Computed values

Within harmonic transition-state theory on r2SCAN+rVV10//rev-vdW-DF2, SiF4* dissociation to SiF3* + F* over Si-precovered, Si-terminated tetragonal MoSi2(112) (7.3 adatoms/nm²) (slab area 1.24 × 10⁻¹⁴ cm² per cell) (remark: the same calculation in rev-vdW-DF2 missed its lab check on clean surfaces' barriers; the search may have missed a lower arrangement of the layer) is found to have a log10 of the forward rate constant in s⁻¹ (200 °C) of 4.8, a log10 of the forward rate constant in s⁻¹ (300 °C) of 6.0, a log10 of the forward rate constant in s⁻¹ (400 °C) of 6.8 and a log10 of the reaction probability per collision from the gas (300 °C) of -6.4.

the reaction Ru(CH2CHCHCH2)(PhEt)* + O* → Ru(PhEt)* + CH2CHCHCH2O* on Ru(10-15) (PhEt: ethylbenzene) was studied in harmonic transition-state theory on r2SCAN+rVV10//rev-vdW-DF2 (remark: the same calculation in rev-vdW-DF2 missed its lab check on barriers; only an estimate, as no saddle converged), where its log10 of the forward rate constant in s⁻¹ (200 °C, per site at unit coverages) equals 0.9, its log10 of the forward rate constant in s⁻¹ (300 °C, per site at unit coverages) equals 2.9, its log10 of the forward rate constant in s⁻¹ (400 °C, per site at unit coverages) equals 4.3 and its log10 of the backward rate constant in s⁻¹ (300 °C, per site at unit coverages) equals -2.9.

the reaction MoO(C2H4)Cl3* → MoOCl3* + C2H4* on Mo(110) was studied in harmonic transition-state theory on rev-vdW-DF2 (remark: this method missed its lab check on barriers; only an estimate, as no saddle converged), where its log10 of the forward rate constant in s⁻¹ (200 °C) equals 2.1, its log10 of the forward rate constant in s⁻¹ (300 °C) equals 4.3, its log10 of the forward rate constant in s⁻¹ (400 °C) equals 5.9 and its log10 of the backward rate constant in s⁻¹ (300 °C, per site at unit coverages) equals -3.3.

Within harmonic transition-state theory on RPBE//rev-vdW-DF2, the reaction SiF2* → SiF* + F* on Ru/Si-terminated CsCl-type RuSi(110) (remark: no saddle, and the path may rise further) is found to have a log10 of the forward rate constant in s⁻¹ (200 °C) of 3.2, a log10 of the forward rate constant in s⁻¹ (300 °C) of 4.8, a log10 of the forward rate constant in s⁻¹ (400 °C) of 6.0, a log10 of the backward rate constant in s⁻¹ (300 °C, per site at unit coverages) of 11.1 and a log10 of the reaction probability per collision from the gas (300 °C) of 0.0.